Simulation summary

Q: What does PBEsol give for YFeB (P4/nmm) (+1% biaxial strain in the (001) plane)?
A: The strain normal to the (001) plane is -0.910 %.

Task: estimate the MACE-MPA-0 (machine-learned potential) result for BaSnBi2 (Cmcm) (remark: without LO-TO splitting).
Answer: top optical phonon 99 cm-1